Calculated properties

bismuth scandate (space group P3m1), at the lattice parameters of LuScO3 by DFT-PBE => Voigt–Reuss–Hill shear modulus 42.18 GPa, aggregate Young's modulus Y (VRH) 119.1 GPa, stiffness matrix element C11 282.5 GPa, stiffness matrix element C12 238.7 GPa, stiffness matrix element C13 190.2 GPa
La2NiO6V (space group P4/mmm) by PET-OMat-S (machine-learned potential) => Voigt–Reuss–Hill shear modulus 44.48 GPa, aggregate Young's modulus Y (VRH) 122.4 GPa, stiffness matrix element C11 297.1 GPa, stiffness matrix element C12 68.51 GPa, stiffness matrix element C13 118.5 GPa, stiffness matrix element C33 282.4 GPa
N4PbSi2 (space group Pm) by PET-MAD-S 1.6 (machine-learned potential) => Voigt–Reuss–Hill shear modulus 72.91 GPa, aggregate Young's modulus Y (VRH) 188.5 GPa
La2Se2HI (space group Pmm2) by MACE-MPA-0+D3(BJ) (machine-learned potential) => Voigt–Reuss–Hill shear modulus 24.04 GPa, aggregate Young's modulus Y (VRH) 61.37 GPa
orthorhombic indium monosulfide (space group Pnnm) by PET-OMAD-S (machine-learned potential) => Voigt–Reuss–Hill shear modulus 20.23 GPa, aggregate Young's modulus Y (VRH) 50.10 GPa, Poisson's ratio (Hill) 0.238, longitudinal wave speed cL in a polycrystal 3.337 km s⁻¹, isotropic aggregate VS 1.956 km s⁻¹, elastic-constant Debye temperature TD 226.8 K
EuRu2GaAs (space group I4mm) by MACE-MPA-0 (machine-learned potential) => Voigt–Reuss–Hill shear modulus 47.71 GPa, aggregate Young's modulus Y (VRH) 122.5 GPa, stiffness matrix element C11 148.5 GPa, stiffness matrix element C12 67.78 GPa, stiffness matrix element C13 69.09 GPa, stiffness matrix element C33 141.6 GPa
MoN2Nb (space group P-6) by PET-OMat-S (machine-learned potential) => Voigt–Reuss–Hill shear modulus 110.4 GPa, aggregate Young's modulus Y (VRH) 294.4 GPa, stiffness matrix element C11 417.1 GPa, stiffness matrix element C12 254.2 GPa, stiffness matrix element C13 191.9 GPa, stiffness matrix element C33 556.6 GPa
AlLaO6ScY (space group R3) by PW91 => Voigt–Reuss–Hill shear modulus 60.38 GPa, aggregate Young's modulus Y (VRH) 155.5 GPa, stiffness matrix element C11 240.8 GPa, stiffness matrix element C12 101.2 GPa, stiffness matrix element C13 57.55 GPa
lithium tantalate (space group Cmcm) by MACE-MPA-0 (machine-learned potential) => Voigt–Reuss–Hill shear modulus 14.34 GPa, aggregate Young's modulus Y (VRH) 39.98 GPa, Poisson's ratio (Hill) 0.394, longitudinal wave speed cL in a polycrystal 3.934 km s⁻¹, isotropic aggregate VS 1.645 km s⁻¹, elastic-constant Debye temperature TD 225.7 K [experimental value: LiTaO3 (R3c): Young's modulus = 200 GPa (approximate value), longitudinal speed of sound = 6.2 km/s (single crystal), Debye temperature = 452 K (diffraction, tantalum-rich crystal, X-ray Debye-Waller factor); LiTaO3 (trigonal, R3c): shear modulus = 92.02 GPa (298 K, Hill average of single-crystal elastic constants), Poisson's ratio = 0.207 (298 K, Hill average of measured adiabatic single-crystal elastic constants), transverse speed of sound = 3.514 km/s (298 K, Hill average of single-crystal elastic constants)]
PdNi3 (space group P4/mmm) by EAM (force field) => Voigt–Reuss–Hill shear modulus 60.15 GPa, aggregate Young's modulus Y (VRH) 159.8 GPa, stiffness matrix element C11 259.3 GPa, stiffness matrix element C12 81.28 GPa, stiffness matrix element C13 133.0 GPa, stiffness matrix element C33 185.0 GPa
AlInO3 (space group R3c) by SevenNet-0 (machine-learned potential) => Voigt–Reuss–Hill shear modulus 81.37 GPa, aggregate Young's modulus Y (VRH) 209.0 GPa, stiffness matrix element C11 325.5 GPa, stiffness matrix element C12 140.5 GPa, stiffness matrix element C13 86.83 GPa, stiffness matrix element C33 218.6 GPa
O8Ta3W (space group P2/m) by SevenNet-l3i5 (machine-learned potential) (remark: doubtful: it relaxed to a cell whose proportions differ from the given one's by over 8%) => Voigt–Reuss–Hill shear modulus 65.66 GPa, aggregate Young's modulus Y (VRH) 179.9 GPa
MoN2Ta (space group P-6m2) by PET-OMAD-S (machine-learned potential) => Voigt–Reuss–Hill shear modulus 173.8 GPa, aggregate Young's modulus Y (VRH) 443.7 GPa, stiffness matrix element C11 543.1 GPa, stiffness matrix element C12 198.3 GPa, stiffness matrix element C13 210.0 GPa, stiffness matrix element C33 674.4 GPa
B1 yttrium nitride by DFT-r2SCAN => Voigt–Reuss–Hill shear modulus 128.4 GPa, aggregate Young's modulus Y (VRH) 307.8 GPa, stiffness matrix element C11 335.6 GPa, stiffness matrix element C12 87.23 GPa, stiffness matrix element C44 131.3 GPa
TiO2 (space group Fm-3m), on the lattice of HfO2 by DFT-PBEsol => Voigt–Reuss–Hill shear modulus 46.19 GPa, aggregate Young's modulus Y (VRH) 124.4 GPa, stiffness matrix element C11 417.7 GPa, stiffness matrix element C12 -6.36 GPa, stiffness matrix element C44 3.37 GPa [experimental value: unstrained TiO2 (P42/mnm): shear modulus = 111.5 GPa (polycrystal, 298 K, density 4250 kg/m3, read from graph); unstrained TiO2 (phase not stated): Young's modulus = 283 GPa (298 K, isotropic average from single-crystal elastic constants)]
BBa3O3P (space group P63/mmc) by r²SCAN+rVV10 => Voigt–Reuss–Hill shear modulus 30.93 GPa, aggregate Young's modulus Y (VRH) 77.18 GPa, stiffness matrix element C11 121.2 GPa, stiffness matrix element C12 39.43 GPa, stiffness matrix element C13 26.75 GPa
NaNbS2 (space group P63/mmc), on the lattice of NaNbSe2 by DFT-PBE => Voigt–Reuss–Hill shear modulus 29.17 GPa, aggregate Young's modulus Y (VRH) 69.78 GPa, stiffness matrix element C11 107.4 GPa, stiffness matrix element C12 24.01 GPa, stiffness matrix element C13 4.61 GPa
carbon (space group R-3) by DFT-r2SCAN => Voigt–Reuss–Hill shear modulus 498.2 GPa, aggregate Young's modulus Y (VRH) 1037 GPa, energy relative to the P63/mmc phase 850.7 meV atom⁻¹, Poisson's ratio (Hill) 0.041, Vickers hardness (empirical model) 75.23 GPa [experimental value: C (diamond, Fd-3m): shear modulus = 533 GPa (polycrystal, 298 K), Young's modulus = 1200 GPa (approximate value), Poisson's ratio = 0.07 (indenter); C60 (fcc three-dimensional polymer): Vickers hardness = 70 GPa (high-pressure high-temperature polymerized, lattice constant 12.9 A)]
CuO8S2Sb (space group Pm) by MACE-MPA-0 (machine-learned potential) => Voigt–Reuss–Hill shear modulus 19.11 GPa, aggregate Young's modulus Y (VRH) 48.12 GPa, Poisson's ratio (Hill) 0.259, longitudinal wave speed cL in a polycrystal 3.977 km s⁻¹, isotropic aggregate VS 2.267 km s⁻¹, elastic-constant Debye temperature TD 310.9 K
Fe9NiPd2 (space group P4/mmm) by MACE-MPA-0 (machine-learned potential) => Voigt–Reuss–Hill shear modulus 59.49 GPa, aggregate Young's modulus Y (VRH) 160.6 GPa, stiffness matrix element C11 291.3 GPa, stiffness matrix element C12 74.58 GPa, stiffness matrix element C13 167.7 GPa, stiffness matrix element C33 198.1 GPa
CuNiRu (space group P3m1) by SevenNet-0 (machine-learned potential) => Voigt–Reuss–Hill shear modulus 48.04 GPa, aggregate Young's modulus Y (VRH) 131.2 GPa, stiffness matrix element C11 239.5 GPa, stiffness matrix element C12 152.4 GPa, stiffness matrix element C13 100.2 GPa, stiffness matrix element C33 281.2 GPa
TaWMo2 (space group P2/m) by PET-MAD-S 1.6 (machine-learned potential) => Voigt–Reuss–Hill shear modulus 94.09 GPa, aggregate Young's modulus Y (VRH) 243.4 GPa, Poisson's ratio (Hill) 0.293, longitudinal wave speed cL in a polycrystal 4.762 km s⁻¹, isotropic aggregate VS 2.575 km s⁻¹, elastic-constant Debye temperature TD 337.5 K
GeSi (space group Pmma) by DFT-PBE => Voigt–Reuss–Hill shear modulus 55.42 GPa, aggregate Young's modulus Y (VRH) 133.3 GPa, Poisson's ratio (Hill) 0.203, Vickers hardness (empirical model) 8.369 GPa, longitudinal wave speed cL in a polycrystal 6.244 km s⁻¹
C8Si7Sn (space group P3m1) by SevenNet-l3i5 (machine-learned potential) => Voigt–Reuss–Hill shear modulus 116.1 GPa, aggregate Young's modulus Y (VRH) 292.4 GPa, stiffness matrix element C11 374.1 GPa, stiffness matrix element C12 151.0 GPa, stiffness matrix element C13 86.99 GPa, stiffness matrix element C33 422.2 GPa
BrCs2PRb2 (space group R-3m), at the lattice parameters of Rb2Cs2PCl by DFT-PBE => Voigt–Reuss–Hill shear modulus 4.24 GPa, aggregate Young's modulus Y (VRH) 11.15 GPa, stiffness matrix element C11 18.54 GPa, stiffness matrix element C12 9.09 GPa, stiffness matrix element C13 7.14 GPa, stiffness matrix element C33 11.04 GPa
HfMoN2 (space group P-3m1) by SevenNet-l3i5 (machine-learned potential) => Voigt–Reuss–Hill shear modulus 97.66 GPa, aggregate Young's modulus Y (VRH) 268.0 GPa, stiffness matrix element C11 441.0 GPa, stiffness matrix element C12 260.7 GPa, stiffness matrix element C13 292.9 GPa, stiffness matrix element C33 633.5 GPa
Be4MgSSe4 (space group Imm2) by DFT-PBEsol => Voigt–Reuss–Hill shear modulus 39.85 GPa, aggregate Young's modulus Y (VRH) 101.4 GPa, Poisson's ratio (Hill) 0.273, longitudinal wave speed cL in a polycrystal 5.805 km s⁻¹, isotropic aggregate VS 3.244 km s⁻¹
MgSnN2 (space group R-3m) by WC => Voigt–Reuss–Hill shear modulus 122.0 GPa, aggregate Young's modulus Y (VRH) 291.2 GPa, stiffness matrix element C11 374.2 GPa, stiffness matrix element C12 83.91 GPa, stiffness matrix element C13 48.60 GPa
zinc metastannate (space group R32) by rigid-ion Morse (force field) => Voigt–Reuss–Hill shear modulus 75.57 GPa, aggregate Young's modulus Y (VRH) 195.8 GPa, stiffness matrix element C11 268.6 GPa, stiffness matrix element C12 112.8 GPa, stiffness matrix element C13 97.57 GPa, stiffness matrix element C33 285.7 GPa
BiSbSe3 (space group R3m) by DFT (LDA) => Voigt–Reuss–Hill shear modulus 29.93 GPa, aggregate Young's modulus Y (VRH) 75.15 GPa, stiffness matrix element C11 103.2 GPa, stiffness matrix element C12 29.16 GPa, stiffness matrix element C13 35.63 GPa, stiffness matrix element C33 63.15 GPa
Cd2STe (space group R3m) by DFT-PBE (remark: doubtful) => Voigt–Reuss–Hill shear modulus 13.80 GPa, aggregate Young's modulus Y (VRH) 37.22 GPa, stiffness matrix element C11 62.57 GPa, stiffness matrix element C12 31.11 GPa, stiffness matrix element C13 27.45 GPa, stiffness matrix element C33 70.29 GPa
As4CsFe4Sr (space group C2/m) by SevenNet-l3i5 (machine-learned potential) => Voigt–Reuss–Hill shear modulus 24.87 GPa, aggregate Young's modulus Y (VRH) 66.03 GPa, Poisson's ratio (Hill) 0.327, longitudinal wave speed cL in a polycrystal 3.959 km s⁻¹, isotropic aggregate VS 2.006 km s⁻¹, elastic-constant Debye temperature TD 246.7 K